amorphous InGaZnO<sub>4</sub>, In atom (with a share of the trapped electrons; neighbours O at 2.19, 2.30, 2.37 and 2.56 Å; nearest metal Zn at 2.87 Å; 2.26 Å from the defect) at an O vacancy holding one H (charge -1; as H on metal; the missing O was bonded to 2 In and 2 Zn; nearest metals Zn at 1.6 Å, Zn at 2.2 Å, In at 2.3 Å, In at 2.6 Å and Zn at 3.1 Å) by HSE06 on r2SCAN geometries (remark: such values missed their lab check, which had only other elements; a learned potential made the glass; it may ionize in a larger cell; metals trap two of the electrons, and in HSE06 such forms are almost never as stable as charge +1; includes a lasting rearrangement of the glass) => quadrupole coupling C_Q of ¹¹⁵In -274 MHz, field-gradient asymmetry η 0.35